DFT results

transition-state theory on r2SCAN+rVV10 gives the reaction WF6 → WF5* + F* at a full inhibitor layer of butanethiol (bound by BuSH → C4H9S* + ½ H2; 6.1 per nm²) on bare (110) face of tungsten (cell footprint 1.48 nm², gas pressure set to 10 Pa) (remark: not checked against measurements; from a constrained structure, not a true saddle; its electronic state is in doubt; the adsorbed precursor is ionized, so this holds only at about one per cell; the final products' energy is unknown; the inhibitors move aside, over an unknown barrier; the top may be a constrained point on the way into the layer; with estimated vibrations) a log10 of the site-normalised net rate (s⁻¹) at 250 °C, parallel reactions not considered of -18.6, a log10 of the site-normalised net rate (s⁻¹) at 400 °C, parallel reactions not considered of -14.4 and a log10 of the site-normalised net rate (s⁻¹) at 550 °C, parallel reactions not considered of -11.6. transition-state theory on rev-vdW-DF2//r2SCAN+rVV10 predicts that the reaction C3H4F3S* → C3H4F3* + S* at a full inhibitor layer of CF3C2H4SH (bound by CF3C2H4SH → C3H4SF3* + ½ H2; 6.1 per nm²) on bare (111) face of copper (surface cell area 1.48 nm²) (remark: r2SCAN+rVV10 missed its lab check on layers' densities and losses; a structure isn't fully relaxed; the product can fall back, so it assumes a further step that takes 1 s; the products may lie far above their lowest places; with estimated vibrations) has a log10 of the site-normalised net rate (s⁻¹) at 150 °C, parallel reactions not considered of -14.2, a log10 of the site-normalised net rate (s⁻¹) at 250 °C, parallel reactions not considered of -11.6, a log10 of the site-normalised net rate (s⁻¹) at 350 °C, parallel reactions not considered of -9.8 and a log10 of the site-normalised net rate (s⁻¹) at 450 °C, parallel reactions not considered of -8.5. transition-state theory on rev-vdW-DF2//r2SCAN+rVV10 predicts that the reaction [C3H7O]* + Ru(tmm)(CO)3 → [C3H7O]Ru(tmm)(CO)2* + CO (Ru(tmm)(CO)3 = tricarbonyl(trimethylenemethane)ruthenium) at a full inhibitor layer of isopropanol (bound by iPrOH → C3H7O* + ½ H2; 5.0 per nm²) on clean TiN(100) (cell footprint 1.78 nm², gas pressure set to 10 Pa) (remark: not checked against measurements; from a constrained structure, not a true saddle; its electronic state is in doubt; the final products' energy is unknown; with estimated vibrations) has a log10 of the site-normalised net rate (s⁻¹) at 150 °C, parallel reactions not considered of -72.0, a log10 of the site-normalised net rate (s⁻¹) at 250 °C, parallel reactions not considered of -58.7 and a log10 of the site-normalised net rate (s⁻¹) at 350 °C, parallel reactions not considered of -49.7. transition-state theory on rev-vdW-DF2//r2SCAN+rVV10 predicts that the reaction N-H* + Hf(NMe2)4 → N-Hf(NMe2)3* + HNMe2 (Hf(NMe2)4 = tetrakis(dimethylamido)hafnium) on (001)-oriented monoclinic HfO₂ with an aminated surface of 3.8 NH₂ bridges and 3.8 OH bridges per nm² (cell footprint 1.06 nm², gas pressure set to 10 Pa) (remark: this method missed its lab check on sticking probabilities; crowded by its periodic images; the slab has a lower form; with estimated vibrations) has a log10 of the site-normalised net rate (s⁻¹) at 150 °C, parallel reactions not considered of -1.6, a log10 of the site-normalised net rate (s⁻¹) at 250 °C, parallel reactions not considered of -2.5, a log10 of the site-normalised net rate (s⁻¹) at 350 °C, parallel reactions not considered of -3.0 and a log10 of the site-normalised net rate (s⁻¹) at 450 °C, parallel reactions not considered of -3.4. transition-state theory on ωB97M-V//r2SCAN+rVV10 gives the reaction [C7H18NO2Si]* + Ru(tmm)(CO)3 → [C7H18NO2Si]Ru(tmm)(CO)2* + CO (Ru(tmm)(CO)3 = tricarbonyl(trimethylenemethane)ruthenium) at a full inhibitor layer of (3-aminopropyl)triethoxysilane (bound by APTES + H* → SiC7H18NO2* + C2H6O; 0.7 per nm²) on methylated amorphous SiO₂ as a model for SiOCH, with 2.8 Si–CH₃ nm⁻² and 1.4 OH nm⁻² (cell footprint 1.45 nm², gas pressure set to 10 Pa) (remark: not checked against measurements; an unconfirmed saddle; one patch of a glass that a learned potential made; the slab may have a lower form; with estimated vibrations) a log10 of the site-normalised net rate (s⁻¹) at 150 °C, parallel reactions not considered of -14.9, a log10 of the site-normalised net rate (s⁻¹) at 250 °C, parallel reactions not considered of -12.1 and a log10 of the site-normalised net rate (s⁻¹) at 350 °C, parallel reactions not considered of -10.3. transition-state theory on r2SCAN+rVV10 predicts that the reaction MoO2Cl2 → MoO2Cl* + Cl* at a full inhibitor layer of aniline (bound by aniline → C6H6N* + ½ H2; 3.3 per nm²) on bare (101̄0) face of ruthenium (cell footprint 0.92 nm², gas pressure set to 10 Pa) (remark: not checked against measurements; an unconfirmed saddle; r2SCAN+rVV10's magnetism here may be an artefact; the inhibitors move aside, over an unknown barrier; the product can fall back, so it assumes a further step that takes 1 s; with estimated vibrations) has a log10 of the site-normalised net rate (s⁻¹) at 250 °C, parallel reactions not considered of -10.6, a log10 of the site-normalised net rate (s⁻¹) at 400 °C, parallel reactions not considered of -11.2 and a log10 of the site-normalised net rate (s⁻¹) at 550 °C, parallel reactions not considered of -11.6. transition-state theory on rev-vdW-DF2//r2SCAN+rVV10 gives the reaction C4H12NSi* + H2O → C4H13NOSi + H* at a full inhibitor layer of bis(dimethylamino)dimethylsilane (bound by SiMe2(NMe2)2 + H* → SiC4H12N* + C2H7N; 2.0 per nm²) on amorphous MoO₃ with 4.1 × 10¹⁴ OH/cm² (model of Mo native oxide) (cell footprint 1.46 nm², gas pressure set to 10 Pa) (remark: r2SCAN+rVV10 missed its lab check on layers' densities and losses; from a constrained structure, not a true saddle; one patch of a glass that a learned potential made; with estimated vibrations) a log10 of the site-normalised net rate (s⁻¹) at 150 °C, parallel reactions not considered of -2.6, a log10 of the site-normalised net rate (s⁻¹) at 250 °C, parallel reactions not considered of -0.8, a log10 of the site-normalised net rate (s⁻¹) at 350 °C, parallel reactions not considered of 0.4 and a log10 of the site-normalised net rate (s⁻¹) at 450 °C, parallel reactions not considered of 1.3. transition-state theory on rev-vdW-DF2//r2SCAN+rVV10 predicts that the reaction N-H* + HfCl4 → N-HfCl3* + HCl at a full inhibitor layer of phenol (bound by phenol → C6H5O* + H*; 1.7 per nm²), less one molecule per cell, on non-crystalline Si₃N₄ with 4.3 surface NH₂ and 4.3 surface NH per square nanometer (cell footprint 1.16 nm², gas pressure set to 10 Pa) (remark: not checked against measurements; its edge-sharing tetrahedra may be unusually reactive; one patch of a glass that a learned potential made; the slab has a lower form; with estimated vibrations) has a log10 of the site-normalised net rate (s⁻¹) at 150 °C, parallel reactions not considered of 3.5, a log10 of the site-normalised net rate (s⁻¹) at 250 °C, parallel reactions not considered of 4.1 and a log10 of the site-normalised net rate (s⁻¹) at 350 °C, parallel reactions not considered of 4.1.